Simulation summary

Compound	System	Theory	Remark	Result
the reaction H2* → 2 H* on Mo(321) precovered with 5.4 SiCl per nm²	1.11 nm² cell	harmonic transition-state theory on RPBE//rev-vdW-DF2	an adsorbed state may be short-lived; the layer is metastable	log10 of the reverse rate constant in s⁻¹ at 300 °C, per site at unit coverages 5.4
the reaction SiH3Cl* → SiH3* + Cl* on Si-terminated C54-TiSi2(111)	-	harmonic transition-state theory on RPBE//rev-vdW-DF2	-	log10 of the reverse rate constant in s⁻¹ at 300 °C, per site at unit coverages 7.2; reactive sticking coefficient at 300 °C (log10) -9.5